PBE0-D3(BJ)//ωB97X-D3(BJ) predicts that gaseous NH⁺ (doublet, cation of: imidogen) (remark: a ground state's spin is unsure) has an Eel(quartet) − Eel(doublet) of -0.11 eV.